First-principles data

| Compound | Symmetry | System | Theory | Remark | Result |
|---|---|---|---|---|---|
| BrCdSb | No. 11 | - | rVV10 | - | bulk modulus K 24 GPa |
| MgPb2Se4Sn | No. 12 | 2 GPa | r²SCAN | without LO-TO splitting | maximum zone-center phonon frequency (no LO-TO splitting) 206 cm⁻¹ |
| Ga2GeMgN4 | No. 6 | in the MgAl2GeN4 lattice | r2SCAN0 | - | computed band gap Eg 4.27 eV |
| AsP3Te6 | Pm | - | rVV10 | - | ΔEf 0.13 eV atom⁻¹ |
| cuprous phosphate (Cu3PO4) | No. 164 | - | rVV10 | - | cell volume per atom 11.8 A^3/atom |
| ThCr2Si2-type Co2Si2Sr | No. 139 | biaxially strained by +0.5% in the (001) plane | HSE | - | frequency of the lowest Γ-point optical mode (negative values denote imaginary frequencies) 154.1 cm⁻¹ |
| Nb2V | No. 164 | - | AM05 | - | density of electronic states g(E) within roughly 0.2 eV on either side of the Fermi level 1.631 states/eV per atom |
| BeS5Se3Zn7 | No. 156 | - | r2SCAN+rVV10 | - | effective mass of electrons 0.19 mₑ |
| SnSr4Te5 | No. 166 | - | GGA-PBEsol | - | ΔEf -1.43 eV atom⁻¹ |
| AuGeLaY | No. 38 | - | HSE | - | bulk modulus K 73 GPa |
| strontium metavanadate (SrV2O6) | No. 12 | - | WC | doubtful: it includes the strain energy of another functional's geometry | ΔEf -2.63 eV atom⁻¹ |
| HfTiZn4 | No. 216 | in the TiNbZn4 lattice | HSE | - | magnetic moment per atom 0.44 Bohr magnetons per atom |
| CoMn | No. 51 | 4 GPa | GGA-PBEsol | - | density of electronic states g(E) within roughly 0.2 eV on either side of the Fermi level 0.952 states/eV per atom; mean Fermi velocity ⟨vF⟩ 2.850 10⁵ m/s |
| InLuPd4 | No. 216 | - | GGA-PBEsol | without LO-TO splitting | maximum zone-center phonon frequency (no LO-TO splitting) 306 cm⁻¹ |
| Ir2Sc3Sn3 | No. 189 | - | PET-OMat-S (machine-learned potential) | - | frequency of the lowest Γ-point optical mode (negative values denote imaginary frequencies) 86.53 cm⁻¹ |
| SeV2 | No. 129 | - | r2SCAN+rVV10 | - | computed band gap Eg 0.00 eV |
| Al3In3PSb5 | No. 156 | - | GGA-PBEsol | - | c44 19.99 GPa; νH 0.295; estimated Vickers hardness (empirical correlation) 3.648 GPa; speed of sound (longitudinal, polycrystalline) 4.130 km/s; S-wave velocity of the polycrystalline material 2.228 km/s; Debye temperature derived from elastic moduli 237.5 K |
| tantalum monophosphide (TaP) | No. 109 | -0.8% [110] uniaxial strain | WC | - | cell volume per atom 15.5 A^3/atom |
| NiPdSi4 | No. 166 | - | PET-OMat-S (machine-learned potential) | doubtful: it relaxed to a cell whose proportions differ from the given one's by over 8%; without LO-TO splitting | maximum zone-center phonon frequency (no LO-TO splitting) 336 cm⁻¹ |
| VPt | P4/mmm | -1% uniaxial strain along [001] | r²SCAN | - | frequency of the lowest Γ-point optical mode (negative values denote imaginary frequencies) 175.8 cm⁻¹ |
| AlInSb2 | No. 25 | - | r²SCAN | - | cell volume per atom 32.2 A^3/atom |
| 2H-stannic sulfide | No. 164 | - | LDA | - | frequency of the lowest Γ-point optical mode (negative values denote imaginary frequencies) 202.7 cm⁻¹ |
| BCaPd3 | No. 99 | - | GGA-PBEsol | - | c33 193.4 GPa; c44 8.80 GPa; νH 0.410 |
| C3Mo4 | No. 65 | - | PET-MAD-S 1.6 (machine-learned potential) | - | frequency of the lowest Γ-point optical mode (negative values denote imaginary frequencies) 81.18 cm⁻¹ |
| Ag2GeTe2Se | Cmc21 | - | GW (G₀W₀@r2SCAN) | - | computed min. direct gap 0.612 eV |
| BPTa2 | No. 194 | - | r²SCAN | - | cell volume per atom 14.0 A^3/atom |
| Sr3CdIn2 | P4/mmm | - | SG4 | - | computed band gap Eg 0.00 eV |
| BaCoCu2O4 | No. 123 | - | optB86b-vdW | doubtful: it includes the strain energy of another functional's geometry | ΔEf -1.34 eV atom⁻¹ |
| Al2BLuOs2 | No. 123 | - | r²SCAN | - | frequency of the lowest Γ-point optical mode (negative values denote imaginary frequencies) 20.62 cm⁻¹ |
| Be2CdZn2S5 | R3m | +2% biaxial strain in the (11-20) plane | AK13 | - | computed min. direct gap 3.353 eV |
| K5P2Rb | No. 156 | - | r²SCAN | - | ΔEf -0.34 eV atom⁻¹ |
| C6H4ClNO2 | No. 1 | - | HSE06+D3(BJ) | - | frequency of the lowest Γ-point optical mode (negative values denote imaginary frequencies) 60.91 cm⁻¹ |